First-principles data

compound	symmetry	case	functional	remark	result
brookite O2Ti	-	-1% uniaxial strain parallel to [010]	SevenNet-l3i5 (machine-learned potential)	-	energy relative to the unstrained cell 0.560 meV/atom; uniaxial stress, positive in tension -1.638 GPa
double perovskite Ca2O6SiTi	-	+4.5% biaxial strain in (001), no Poisson relaxation	rigid-ion Morse (force field)	-	energy relative to the unstrained cell 50.31 meV/atom; mean in-plane stress, positive in tension 15.02 GPa
ordered Sc0.6In0.4N	I4/mmm, No. 139	ε_biax = +1% in the (001) plane	RPBE	-	energy relative to the unstrained cell 2.125 meV/atom; mean in-plane stress, positive in tension 2.832 GPa
Al8Cu3Ir	C222, No. 21	ε_biax = +3% in the (001) plane	r2SCAN	doubtful	energy relative to the unstrained cell 15.57 meV/atom
ordered In0.5Ga0.25Al0.25N	Pm, No. 6	ε_biax = +1% in the (010) plane	GFN1-xTB (tight binding)	-	energy relative to the unstrained cell 1.419 meV/atom; mean in-plane stress, positive in tension 1.534 GPa
InGaAlN3	P3m1	-0.75% biaxial strain in the (11-20) plane	PBE	-	energy relative to the unstrained cell 1.749 meV/atom; mean in-plane stress, positive in tension -3.454 GPa
wurtzite GaN	P63mc, No. 186	+3% biaxial strain in (0001), no Poisson relaxation	RPBE+D3	-	energy relative to the unstrained cell 26.91 meV/atom; mean in-plane stress, positive in tension 11.52 GPa
sphalerite TeZn	-	-1.5% biaxial strain in (001), no Poisson relaxation	PBE+D3	-	energy relative to the unstrained cell 4.517 meV/atom; mean in-plane stress, positive in tension -1.730 GPa
Ag2O2Pb	C2/c, No. 15	-1% uniaxial strain parallel to [100]	PET-MAD-S 1.6 (machine-learned potential)	-	energy relative to the unstrained cell 0.215 meV/atom; uniaxial stress, positive in tension -0.385 GPa
ordered In0.5Ga0.5AlO3	R3, No. 146	+1.6% biaxial strain in (0001), no Poisson relaxation	PBE	-	energy relative to the unstrained cell 7.553 meV/atom; mean in-plane stress, positive in tension 7.739 GPa
elpasolite Cl6Cs2LiY	-	-1% uniaxial strain parallel to [110]	PBEsol	-	energy relative to the unstrained cell 0.291 meV/atom; uniaxial stress, positive in tension -0.341 GPa
Ba2InO6Ta	P4/mmm, No. 123	ε_biax = -1% in the (110) plane	PET-OMat-S (machine-learned potential)	-	energy relative to the unstrained cell 2.400 meV/atom; mean in-plane stress, positive in tension -2.622 GPa